DFT results

formula  space group  case  theory  volume [Å³/atom]
SrVF6  R-3m  spins alternating (0001) planes  GGA-PBEsol  13